{"compound": "AcH3O12S3", "space_group": "P6_3", "method": "r²SCAN", "shortest H–O distance [angstrom]": 0.98, "shortest S–O distance [angstrom]": 1.45, "shortest Ac–O distance [angstrom]": 2.57}